DFT results

When BaMgSe2 [Pmmn] is calculated with PET-MAD-S 1.6 (machine-learned potential), the bulk modulus is 43 GPa.
We ran PBEsol on Mg3Hg2Te5 [R3m] (at 4 GPa) and found that its lowest optical phonon at the zone centre (negative if imaginary) is 11.33 cm⁻¹.